Crystal, Case, Theory, Remark, Result
the second intermediate in the aqueous cleavage of the Si-N bond of Si(NHSiH3)2(NH2)-NHSiH3 (a cluster model of silicon nitride) by F⁻, "3 further explicit waters, etchant at 1 mol/L, associative path; at this point: adduct", ωB97M-V/SMD//B3LYP-D4, -, WBI of the Si–N bond to the leaving group 0.42; IAO charge on the central Si atom 1.74 e; IAO atomic charge on the departing N atom -0.96 e; new-bond Si–F Wiberg index 0.44
the third transition state in the aqueous cleavage of the Si-N bond of Si(NH2)2F-NHSiH3 (a cluster model of silicon nitride) by H3PO4, "3 further explicit waters, etchant at 1 mol/L, associative path; at this point: Si-O forms", ωB97M-V/SMD//B3LYP-D4, -, WBI of the Si–N bond to the leaving group 0.75; IAO charge on the central Si atom 1.84 e; IAO atomic charge on the departing N atom -1.20 e; bond order (Wiberg) of the nascent Si–O bond 0.14
the first transition state in the aqueous cleavage of the Si-N bond of Si(NH2)3-NH2 (a cluster model of silicon nitride) by NH2O⁻, "3 further explicit waters, etchant at 1 mol/L, associative path; at this point: Si-O forms", ωB97M-V/SMD//B3LYP-D4, -, WBI of the Si–N bond to the leaving group 0.80; IAO charge on the central Si atom 1.71 e; IAO atomic charge on the departing N atom -1.04 e; bond order (Wiberg) of the nascent Si–O bond 0.14
the first transition state in the aqueous cleavage of the Si-N bond of Si(NH2)2(OH)-NHSiH3 (a cluster model of silicon nitride) by water (helped by H3PO4), "3 further explicit waters, etchant at 1 mol/L, associative path; at this point: Si-O forms", ωB97M-V/SMD//B3LYP-D4, the vibrations don't confirm a saddle, WBI of the Si–N bond to the leaving group 0.81; IAO charge on the central Si atom 1.83 e; IAO atomic charge on the departing N atom -1.20 e; bond order (Wiberg) of the nascent Si–O bond 0.04
fourth intermediate in the aqueous cleavage of the Si-N bond of Si(NH2)2F-NHSiH3 (a cluster model of silicon nitride) by acid hydrolysis with H3O⁺, "6 further explicit waters, etchant at 1 mol/L, associative path; at this point: adduct", ωB97M-V/SMD//B3LYP-D4, -, WBI of the Si–N bond to the leaving group 0.68; IAO charge on the central Si atom 1.80 e; IAO atomic charge on the departing N atom -1.20 e
second intermediate in the aqueous cleavage of the Si-N bond of Si(NHSiH3)2(OH)-NHSiH3 (a cluster model of silicon nitride) by HF with HCl, "3 further explicit waters, etchant at 1 mol/L, its parts already together, associative path; at this point: adduct", ωB97M-V/SMD//B3LYP-D4, -, WBI of the Si–N bond to the leaving group 0.54; IAO charge on the central Si atom 1.81 e; IAO atomic charge on the departing N atom -0.97 e; new-bond Si–F Wiberg index 0.48
first transition state in the aqueous cleavage of the Si-N bond of Si(OH)3-NH2 (a cluster model of silicon nitride) by F⁻, "2 further explicit waters, etchant at 1 mol/L, associative path; at this point: Si-F forms", ωB97M-V/SMD//B3LYP-D4, -, WBI of the Si–N bond to the leaving group 0.74; IAO charge on the central Si atom 1.88 e; IAO atomic charge on the departing N atom -1.02 e; bond order (Wiberg) of the nascent Si–F bond 0.17
fourth intermediate in the aqueous cleavage of the Si-N bond of Si(NH2)3-NHSi(OH)3 (a cluster model of silicon nitride) by HF with H3O⁺, "3 further explicit waters, etchant at 1 mol/L, its parts already together, associative path; at this point: adduct", ωB97M-V/SMD//B3LYP-D4, -, WBI of the Si–N bond to the leaving group 0.65; IAO charge on the central Si atom 1.78 e; IAO atomic charge on the departing N atom -1.22 e
third transition state for cleavage of the Si–N bond in the SiBN cluster model Si(OH)3-NHBH2 by HF2⁻ in aqueous solution, "3 further explicit waters, etchant at 1 mol/L, associative path; at this point: Si-N breaks", ωB97M-V/SMD//B3LYP-D4, -, WBI of the Si–N bond to the leaving group 0.19; IAO charge on the central Si atom 1.96 e; IAO atomic charge on the departing N atom -0.82 e
second transition state in the aqueous cleavage of the Si-N bond of Si(NHSiH3)F2-NHSiH3 (a cluster model of silicon nitride) by water, "3 further explicit waters, in pure water, associative path; at this point: H transfer", ωB97M-V/SMD//B3LYP-D4, -, WBI of the Si–N bond to the leaving group 0.72; IAO charge on the central Si atom 1.88 e; IAO atomic charge on the departing N atom -1.17 e
second transition state in the aqueous cleavage of the Si-N bond of Si(NH2)3-NHSi(OH)3 (a cluster model of silicon nitride) by acid hydrolysis with H3O⁺, "3 further explicit waters, etchant at 1 mol/L, associative path; at this point: H transfer", ωB97M-V/SMD//B3LYP-D4, -, WBI of the Si–N bond to the leaving group 0.71; IAO charge on the central Si atom 1.73 e; IAO atomic charge on the departing N atom -1.21 e
fifth transition state in the aqueous cleavage of the Si-N bond of Si(NH2)3-N(SiH3)2 (a cluster model of silicon nitride) by HF with H3O⁺, "3 further explicit waters, etchant at 1 mol/L, its parts already together, associative path; at this point: 2 H transfers", ωB97M-V/SMD//B3LYP-D4, -, WBI of the Si–N bond to the leaving group 0.46; IAO charge on the central Si atom 1.76 e; IAO atomic charge on the departing N atom -1.09 e
second transition state in the aqueous cleavage of the Si-N bond of Si(OH)3-NH2 (a cluster model of silicon nitride) by F⁻, "2 further explicit waters, etchant at 1 mol/L, associative path; at this point: H transfer", ωB97M-V/SMD//B3LYP-D4, -, WBI of the Si–N bond to the leaving group 0.54; IAO charge on the central Si atom 1.89 e; IAO atomic charge on the departing N atom -0.89 e
the first intermediate in the aqueous cleavage of the Si-N bond of SiH(OH)2-NHSiH3 (a cluster model of silicon nitride) by OH⁻, "3 further explicit waters, etchant at 1 mol/L, associative path; at this point: adduct", ωB97M-V/SMD//B3LYP-D4, -, WBI of the Si–N bond to the leaving group 0.70; IAO charge on the central Si atom 1.58 e; IAO atomic charge on the departing N atom -1.17 e
third transition state for H3PO4-assisted hydrolysis of the Si–N bond in the silicon nitride cluster model Si(NH2)(OH)2-N(SiH3)2 in aqueous solution, "3 further explicit waters, etchant at 1 mol/L, associative path; at this point: H transfer", ωB97M-V/SMD//B3LYP-D4, -, WBI of the Si–N bond to the leaving group 0.54; IAO charge on the central Si atom 1.81 e; IAO atomic charge on the departing N atom -1.24 e
intermediate in the aqueous cleavage of the Si-N bond of Si(OH)3-N(SiH3)2 (a cluster model of silicon nitride) by NH3, "3 further explicit waters, etchant at 1 mol/L, associative path; at this point: adduct", ωB97M-V/SMD//B3LYP-D4, -, WBI of the Si–N bond to the leaving group 0.32; IAO charge on the central Si atom 1.81 e; IAO atomic charge on the departing N atom -1.11 e
third transition state of NH3 attack on the silicon nitride model cluster Si(NH2)2F-NHSiH3 in aqueous solution (Si–N cleavage pathway), "3 further explicit waters, etchant at 1 mol/L, associative path; at this point: Si-N forms", ωB97M-V/SMD//B3LYP-D4, -, WBI of the Si–N bond to the leaving group 0.73; IAO charge on the central Si atom 1.80 e; IAO atomic charge on the departing N atom -1.17 e; bond order (Wiberg) of the nascent Si–N bond 0.12
third intermediate in the aqueous cleavage of the Si-N bond of Si(NH2)3-N(CH3)SiH3 (a cluster model of SiCN) by water, "3 further explicit waters, in pure water, associative path; at this point: adduct", ωB97M-V/SMD//B3LYP-D4, -, WBI of the Si–N bond to the leaving group 0.43; IAO charge on the central Si atom 1.69 e; IAO atomic charge on the departing N atom -0.78 e; new-bond Si–O Wiberg index 0.53
the first transition state in the aqueous cleavage of the Si-N bond of Si(NH2)2(OH)-NHSiH3 (a cluster model of silicon nitride) by H2PO4⁻, "3 further explicit waters, etchant at 1 mol/L, associative path; at this point: Si-O forms and H transfer", ωB97M-V/SMD//B3LYP-D4, -, WBI of the Si–N bond to the leaving group 0.78; IAO charge on the central Si atom 1.77 e; IAO atomic charge on the departing N atom -1.19 e; bond order (Wiberg) of the nascent Si–O bond 0.09
first transition state in the aqueous cleavage of the Si-N bond of Si(NH2)3-NH2 (a cluster model of silicon nitride) by two HF, "3 further explicit waters, etchant at 1 mol/L, its parts already together, associative path; at this point: Si-F forms", ωB97M-V/SMD//B3LYP-D4, -, WBI of the Si–N bond to the leaving group 0.52; IAO charge on the central Si atom 1.75 e; IAO atomic charge on the departing N atom -0.79 e; bond order (Wiberg) of the nascent Si–F bond 0.19
second intermediate in the aqueous cleavage of the Si-N bond of Si(OH)2-NH in the ring Si(OH)2NH(SiH2NH)3 (a cluster model of silicon nitride) by water, "3 further explicit waters, in pure water, associative path; at this point: adduct", ωB97M-V/SMD//B3LYP-D4, -, WBI of the Si–N bond to the leaving group 0.39; IAO charge on the central Si atom 1.80 e; IAO atomic charge on the departing N atom -0.93 e
the first intermediate in the aqueous cleavage of the Si-N bond of Si(NH2)3-NHCH3 (a cluster model of SiCN) by H3PO4, "3 further explicit waters, etchant at 1 mol/L, associative path; at this point: adduct", ωB97M-V/SMD//B3LYP-D4, -, WBI of the Si–N bond to the leaving group 0.45; IAO charge on the central Si atom 1.73 e; IAO atomic charge on the departing N atom -0.62 e; new-bond Si–O Wiberg index 0.62
second intermediate in the aqueous cleavage of the Si-N bond of Si(NH2)2(OH)-NHSiH3 (a cluster model of silicon nitride) by HO2⁻ (keeping its O-O bond), "3 further explicit waters, etchant at 1 mol/L, associative path; at this point: adduct", ωB97M-V/SMD//B3LYP-D4, -, WBI of the Si–N bond to the leaving group 0.43; IAO charge on the central Si atom 1.73 e; IAO atomic charge on the departing N atom -0.98 e
first intermediate in the aqueous cleavage of the Si-N bond of Si(NH2)2(OH)-NHSiH3 (a cluster model of silicon nitride) by water (helped by F⁻), "3 further explicit waters, etchant at 1 mol/L, associative path; at this point: adduct", ωB97M-V/SMD//B3LYP-D4, -, WBI of the Si–N bond to the leaving group 0.73; IAO charge on the central Si atom 1.72 e; IAO atomic charge on the departing N atom -1.19 e
seventh transition state in the aqueous cleavage of the Si-N bond of Si(NH2)3-N(CH3)SiH3 (a cluster model of SiCN) by acid hydrolysis with H3O⁺, "3 further explicit waters, etchant at 1 mol/L, associative path; at this point: Si-N breaks", ωB97M-V/SMD//B3LYP-D4, -, WBI of the Si–N bond to the leaving group 0.12; IAO charge on the central Si atom 1.77 e; IAO atomic charge on the departing N atom -0.83 e
third transition state in the aqueous cleavage of the Si-N bond of Si(NHSiH3)(OSiH3)(OH)-NHSiH3 (a cluster model of silicon oxynitride) by water (helped by H3PO4), "3 further explicit waters, etchant at 1 mol/L, associative path; at this point: Si-N breaks", ωB97M-V/SMD//B3LYP-D4, -, WBI of the Si–N bond to the leaving group 0.24; IAO charge on the central Si atom 1.82 e; IAO atomic charge on the departing N atom -0.96 e
second intermediate in the aqueous cleavage of the Si-N bond of Si(CH3)2(NH2)-NHSiH3 (a cluster model of SiCN) by water (helped by H3PO4), "3 further explicit waters, etchant at 1 mol/L, associative path; at this point: adduct", ωB97M-V/SMD//B3LYP-D4, -, WBI of the Si–N bond to the leaving group 0.39; IAO charge on the central Si atom 1.60 e; IAO atomic charge on the departing N atom -0.94 e; new-bond Si–O Wiberg index 0.74
first transition state in the aqueous cleavage of the Si-N bond of Si(OH)2-NH in the ring Si(OH)2NH(SiH2NH)3 (a cluster model of silicon nitride) by F⁻, "3 further explicit waters, etchant at 1 mol/L, associative path; at this point: Si-F forms", ωB97M-V/SMD//B3LYP-D4, -, WBI of the Si–N bond to the leaving group 0.73; IAO charge on the central Si atom 1.82 e; IAO atomic charge on the departing N atom -1.19 e; bond order (Wiberg) of the nascent Si–F bond 0.13
fifth intermediate in the aqueous cleavage of the Si-N bond of Si(NH2)2F-N(SiH3)2 (a cluster model of silicon nitride) by water, "3 further explicit waters, in pure water, associative path; at this point: adduct", ωB97M-V/SMD//B3LYP-D4, -, WBI of the Si–N bond to the leaving group 0.46; IAO charge on the central Si atom 1.80 e; IAO atomic charge on the departing N atom -1.13 e
third intermediate in the aqueous cleavage of the Si-N bond of Si(NH2)3-NHSiH3 (a cluster model of silicon nitride) by H3PO4 with H3O⁺, "3 further explicit waters, etchant at 1 mol/L, its parts already together, associative path; at this point: adduct", ωB97M-V/SMD//B3LYP-D4, -, WBI of the Si–N bond to the leaving group 0.70; IAO charge on the central Si atom 1.72 e; IAO atomic charge on the departing N atom -1.19 e
the second intermediate in the aqueous cleavage of the Si-N bond of SiF3-N(SiH3)2 (a cluster model of silicon nitride) by water (helped by NH3), "3 further explicit waters, etchant at 1 mol/L, associative path; at this point: adduct", ωB97M-V/SMD//B3LYP-D4, -, WBI of the Si–N bond to the leaving group 0.72; IAO charge on the central Si atom 1.95 e; IAO atomic charge on the departing N atom -1.33 e; new-bond Si–O Wiberg index 0.66
the first transition state in the aqueous cleavage of the Si-N bond of Si(OH)2-NH in the ring Si(OH)2NH(SiH2NH) (a cluster model of silicon nitride) by OH⁻, "3 further explicit waters, etchant at 1 mol/L, associative path; at this point: Si-O forms", ωB97M-V/SMD//B3LYP-D4, -, WBI of the Si–N bond to the leaving group 0.71; IAO charge on the central Si atom 1.80 e; IAO atomic charge on the departing N atom -1.19 e; bond order (Wiberg) of the nascent Si–O bond 0.15